DFT results

When the solution-phase exchange [CrO3(OH)]⁻ + HF ⇄ [CrO3F]⁻ + H2O (solvent: water) is calculated with LC-ωPBE-D3(BJ)/SMD//B3LYP-D4 with no outer waters (remark: not checked against measurements, and ωB97M-V/SMD's mean absolute error on binding constants is 8.1 log units), the logarithmic equilibrium constant log K at 25 °C is 6.0.